Simulation summary

* PtCu (P4mm), -3% uniaxial strain along [100]: PET-OMAD-S (machine-learned potential) energy difference ΔE with respect to the unstrained lattice 9.198 meV per atom, axial stress under uniaxial loading (tensile positive) -7.986 GPa